## TiHf4 (R-3m)
MACE-MPA-0 (machine-learned potential) results
remark: doubtful: the cell is unstable against strain in DFT
C11: 146.7 GPa
C12: 93.62 GPa
C13: 72.02 GPa
C33: 157.5 GPa
C44: 12.52 GPa